single Co adatom on monolayer h-BN under 1.5% of biaxial tension | r2SCAN+rVV10 (remark: this method missed its lab check on metal adatoms) | ΔE_ads from the free atom (negative = exothermic): -0.807 eV
Fe adatom on Ir(100) | RPBE (remark: the same calculation in r2SCAN+rVV10 missed its lab check on metal adatoms) | ΔE_ads from the free atom (negative = exothermic): -4.643 eV
Mn adatom on Mo(211) | r2SCAN+rVV10 (remark: this method missed its lab check on metal adatoms; the slab's magnetism may be an artefact) | ΔE_ads from the free atom (negative = exothermic): -3.721 eV
Au adatom on Au(111), 3% biaxial tension | RPBE (remark: the same calculation in r2SCAN+rVV10 missed its lab check on metal adatoms) | ΔE_ads from the free atom (negative = exothermic): -2.179 eV